Simulation summary

crystal	symmetry	case	method	remark	result	experimental value
MgIrGa intermetallic	Pnma, orthorhombic	-	GGA-PBEsol	-	calculated band gap 0.00 eV	-
ZnS₂ (zinc disulfide)	P2₁2₁2₁, orthorhombic	-	r²SCAN	-	calculated least direct gap 2.11 eV	-
GdZnGa intermetallic	P6̄m2, hexagonal	-	r²SCAN	-	density 7.92 g/cm³; energy above competing phases 25 meV/atom; cohesive energy 3.38 eV/atom; states at Fermi level 0.42 per eV per atom	-
garnet-type {Ca₁₁Tb₁}[Hf₇Mg₁](Al₇Si₅)O₄₈ doped with Ce	-	-	GGA-PBEsol	-	lattice constant of the host 12.354 Å	-
BaThBi₄ intermetallic	Cmcm, orthorhombic	(010) face	r²SCAN+rVV10	-	surface energy 0.82 J/m²	-
GdCu5	P6/mmm	-	r²SCAN	-	magnetic moment 1.24 μB per atom	-
germanium (dopant: gallium, concentration: 10^20.03 atoms/cm³, growth temperature: 850 °C)	-	-	HSE (25% exact exchange in Si, 33% in Ge) defect energies with mass action	-	log10 of the holes per cm³ 20.03; log10 of the solubility per cm³ 20.68; supersaturation -0.453 eV	-
barium strontium hydride (BaSrH₄)	Pmc2₁, orthorhombic	-	rev-vdW-DF2	-	density 3.88 g/cm³; energy above competing phases 8 meV/atom	-
CN-terminated Si-face 3C-SiC(111) under −3% strain	-	-	VASP (PBE)	-	grafting energy 0.551 eV per site; ionisation potential 10.3 eV; electron affinity 9.19 eV	-
YAuTl intermetallic	F4̄3m, cubic	-	r²SCAN	-	density 10.41 g/cm³; cohesive energy 3.82 eV/atom; states at Fermi level 1.224 per eV per atom	-
GdNiZn intermetallic	P6̄2m, hexagonal	-	r²SCAN	the magnetic order is undecided	magnetic moment 0.00 μB per atom	-
rubidium lithium vanadium oxide (Rb₂LiVO₄)	Cmc2₁, orthorhombic	-	HSE	-	calculated least direct gap 5.68 eV	-
C40 TaSi2	P6222	(0001) surface	r²SCAN	-	adsorption energy of whole H2 in r2SCAN -0.59 eV	-
AcAlO3	Pm-3m	-	G0W0 from r²SCAN	-	least direct gap by G0W0 from r2SCAN 6.24 eV; excess of the least direct gap over the band gap by G0W0 from r2SCAN 0.00 eV	-
calcium cadmium nitride (CaCdN)	P4/nmm, tetragonal	-	r²SCAN+rVV10	-	formation energy -0.57 eV per atom	-
HO-Si(NH)-O-Si-F dimer configuration at ε = +0.5%	-	-	GGA-PBE	-	strain and crowding energy 0.53 eV per dimer; ionisation energy 4.44 eV	-
GeO (germanium monoxide)	P2₁/c, monoclinic	-	vdW-DF3-opt2	-	density 4.59 g/cm³	-
TmNi₄Zn intermetallic	F4̄3m, cubic	(100) face	RPBE	on (100), next to Ni and Tm	barrier to splitting gaseous CO in RPBE 0.57 eV; barrier to splitting adsorbed CO in RPBE 2.57 eV; transition-state energy for splitting CO in RPBE 0.57 eV; energy of CO's fragments side by side in RPBE -0.51 eV	-
TaAsS2	R-3m	-	r²SCAN+rVV10	-	volume 20.8 Å³ per atom	-
KAlMo₂O₈ (potassium aluminum molybdate)	P3̄m1, trigonal	-	r²SCAN	-	density 3.42 g/cm³; energy above competing phases -15 meV/atom; cohesive energy 5.64 eV/atom	density 3.4 g/cm³ (X-ray density)
gahnite (zinc aluminate)	-	-	r²SCAN	-	magnetic moment 0.00 μB per atom	-
SnSe, doped with 10^19.3 cm⁻³ Tl, grown at 300 °C with anion share 1	-	-	VASP (PBEsol)	in holes, at the solubility limit	log10 of the doping limit per cm³ 20.65	-
Cs2NiF6	Fm-3m	-	DD-r²SCANH with spin-orbit coupling	-	calculated band gap 7.89 eV	-
YAu₂ intermetallic	I4/mmm, tetragonal	-	r²SCAN+rVV10	-	density 13.02 g/cm³; energy above competing phases -78 meV/atom; cohesive energy 4.90 eV/atom; states at Fermi level 0.34 per eV per atom	-
LiAlO₂ (lithium aluminate)	I4₁/amd, tetragonal	-	G0W0 from r²SCAN	-	excess of the least direct gap over the band gap by G0W0 from r2SCAN 0.23 eV	-
Ag₂S (silver sulfide)	Cmcm, orthorhombic	neutral Ag vacancy (V(Ag))	r²SCAN	-	change of the net moment by a vacancy 0.00 μB	-
tantalum-doped WS₂ with a dopant concentration of 10^20.7 cm⁻³, annealed at 425 °C after growth at 925 °C, an anion share of 0.7 and a hydrogen partial pressure of 10^−3.5 bar	-	-	our DFT code (r²SCAN)	hydrogen from H2 or its compound with the anion, whichever gives it the lower chemical potential	log10 of the holes per cm³ 20.70; acceptor level 0.110 eV; supersaturation -0.00444 eV	-
cesium ruthenium phosphide (CsRu₂P₂)	Amm2, orthorhombic	-	r²SCAN+rVV10	-	volume 23.9 Å³ per atom	-
K4MgCdO4	I222	-	DD-r²SCANH with spin-orbit coupling	-	calculated band gap 5.00 eV	-
Si: the Si(001) surface with 3 P and 3 H added, and 2 Si removed, structure 668bdb	-	-	our DFT code (PBEsol)	-	energy from the start -2.33 eV	-
GaSb, doped with 10^20.3 cm⁻³ Be, grown at 600 °C with anion share 0.5	-	-	our DFT code (r²SCAN)	-	log10 of the holes per cm³ 20.30; acceptor level 0.00997 eV; log10 of the solubility per cm³ 20.30; supersaturation 0.000531 eV	-
Lu2MgTe4	Fd-3m	-	HSE	-	calculated least direct gap 1.36 eV	-